DFT results

Formula  Space group  Case  Method  Remark  Result  measured
LiRu$_3$Si$_2$  P4/mmm  -  PBEsol  -  theoretical electronic band gap 0.00 eV  -
Mo$_3$WZr$_2$  R$\bar{3}$m  -  PBEsol  without LO-TO splitting  highest-frequency Γ mode without LO–TO splitting 324 1/cm  -
Ni$_2$ReTi$_3$  P4/mmm  -  MACE-MPA-0 (machine-learned potential)  without LO-TO splitting  highest-frequency Γ mode without LO–TO splitting 273 1/cm  -
LaRbSe$_2$  R$\bar{3}$m  -  vdW-DF  -  theoretical minimum direct band gap 2.697 eV  -
MgLi$_3$Sc$_8$  Cm  -  r²SCAN+D3(BJ)  -  formation energy per atom 0.09 eV/atom  -
InYMgSiO$_6$  R3  -  PBEsol  -  speed of sound (longitudinal, polycrystalline) 7.074 km s⁻¹; polycrystalline transverse sound velocity 3.943 km s⁻¹; θ$_D$^el 601.9 K  -
Cd$_2$Mg$_3$O$_5$  I4/mmm  -  HSE06  -  theoretical electronic band gap 2.24 eV  -
Ta$_2$Si  I4/mcm  -  optB88-vdW  without LO-TO splitting  highest-frequency Γ mode without LO–TO splitting 410 1/cm  -
Ga$_6$AgLa  P4/mmm  -  PBEsol  -  C$_{33}$ 144.1 GPa; C$_{44}$ 45.50 GPa; Hill-averaged Poisson ratio 0.294; speed of sound (longitudinal, polycrystalline) 4.251 km s⁻¹; polycrystalline transverse sound velocity 2.297 km s⁻¹; θ$_D$^el 284.5 K  -
AlGa$_4$P$_5$  I$\bar{4}$  -  HISS  doubtful  m$_e$* 0.36 m0  -
In$_7$PSb$_6$  I$\bar{4}$m2  -  PET-OMAD-S (machine-learned potential)  -  lowest q = 0 optical phonon frequency ν$_{opt}$ (minus sign if imaginary) 28.51 1/cm; direction-averaged lattice contribution to the thermal conductivity at 300 K 7.328 W/(m K); lattice thermal conductivity perpendicular to the c axis at 300 K 8.350 W/(m K); Tr(κ$_L$)/3 at 300 K with zero isotopic mass variance 7.355 W/(m K)  -
Nb$_2$Ta  P4/mmm  -  WC  -  average DOS within approximately ±0.4 eV of the Fermi level 1.413 states/eV per atom  -
CaSrSb$_2$O$_4$Cl$_2$  Amm2  -  G0W0+BSE  -  lowest direct exciton binding energy 0.664 eV; refractive index n at 589 nm with electron-hole interaction 2.102  -
AgBF$_4$  Cmcm  -  PBEsol  -  formation energy per atom -2.27 eV/atom  -
Ba3Lu2O7  I4/mmm  +1% biaxial strain in the (110) plane  r2SCAN  -  lowest q = 0 optical phonon frequency ν$_{opt}$ (minus sign if imaginary) 54.08 1/cm  -
InBiS$_3$  Cmc2$_1$  -  PET-OMat-S+D3(BJ) (machine-learned potential)  -  atomic volume 26.4 Å3/atom  -
Al$_2$ZnSc$_3$  P4/mmm  (110)-plane biaxial strain: -1.5%  PBEsol  -  atomic volume 18.1 Å3/atom  -
BiLaNa$_2$S$_4$  P2/m  +1% axial strain in the [100] direction  DD-r²SCANH  -  theoretical minimum direct band gap 3.313 eV  -
Al$_3$Cu$_4$Mo  P4/mmm  same cell size and shape as MoRu$_4$Al$_3$  SevenNet-0 (machine-learned potential)  without LO-TO splitting  highest-frequency Γ mode without LO–TO splitting 277 1/cm  -
Ag5Y  P4/mmm  -  PBEsol  -  lowest q = 0 optical phonon frequency ν$_{opt}$ (minus sign if imaginary) 72.84 1/cm  -
PbGe3Si  Imm2  +3% uniaxial strain along [010], other dimensions held  r2SCAN  -  average distance from each atom to its closest neighbor 2.531 Å; shortest Ge–neighbor distance in the first coordination shell 2.492 Å; longest Ge–neighbour distance in the first coordination sphere 2.703 Å  -
D022 Pt$_3$V  -  (100)-plane biaxial strain: +3%  HSE06  -  average DOS within approximately ±0.2 eV of the Fermi level 0.466 states/eV per atom; spin polarization around the Fermi energy 40.22 %; maximum spin magnetic moment on a single atom 1.569 Bohr magnetons; ΔE vs. the undeformed cell 40.70 meV per atom; average in-plane normal stress (+ tensile, − compressive) 6.763 GPa  unstrained Pt3V (phase not stated): ordered moment 1 μB (for V, 1.7 K, atomically ordered)
Hg$_3$SSe$_2$  Cc  -  BEEF-vdW  -  atomic volume 30.5 Å3/atom  -
Ca$_2$BaP$_2$  P$\bar{3}$m1  -  AM05  -  theoretical electronic band gap 1.55 eV  -